Calculated properties

Q: What does r²SCAN ΔSCF on r²SCAN+rVV10 geometries give for a surface Zr atom (bonded to 6 O and H, and to C of the adsorbate; 1.5 Å below the adsorbate-free surface's top heavy atom) beside intact adsorbed Hf(NEtMe)4 on bare (-111) surface of monoclinic ZrO2 (coverage 0.75 per nm²) (remark: its lab check passed, but had no case like this; less sure, as electrons probably drifted into a level that the hole pulls down; less sure for a transition metal in a compound)?
A: The Zr 3d5/2 binding energy shift relative to the substrate peak is -0.10 eV and the final-state relaxation term in BE(Zr 3d5/2) − BE(substrate Zr 3d5/2) is -0.05 eV.